According to SevenNet-0 (machine-learned potential), Ni3Co2Hf3 [P-62m] (remark: doubtful: it relaxed to a cell whose proportions differ from the given one's by over 8%) has a shear modulus (Hill average) of 29.98 GPa, a Young's modulus (Hill average) of 84.82 GPa, an elastic constant C11 of 191.1 GPa, an elastic constant C12 of 142.7 GPa, an elastic constant C13 of 153.7 GPa and an elastic constant C33 of 211.7 GPa.

At the DFT-r2SCAN level, InCoCa [Pnma] (at 1 GPa) shows a lattice constant a of 7.171 Å, a lattice constant b of 4.274 Å, a lattice constant c of 7.967 Å, a density of 5.817 g/cm³, a mean distance to the nearest neighbour of 2.764 Å and a shortest distance from Ca to its first shell of neighbours of 2.998 Å.

At the SevenNet-l3i5 (machine-learned potential) level, AlAu6 [R-3] shows a formation energy of -0.1 eV/atom.

At the DFT-PBEsol level, Li8TeSe3O16 [P2] shows an onset of strong absorption (10 per μm) of 2.902 eV, a reflectance at 589 nm of 13.78 %, a refractive index at 589 nm of 2.180, an extinction coefficient at 589 nm of 0.001, a refractive index at 193 nm of 2.293 and an extinction coefficient at 193 nm of 0.115.